TaNbCN [#164] by DFT (PBEsol) (remark: without LO-TO splitting) -> maximum zone-center phonon frequency (no LO-TO splitting) 648 cm^-1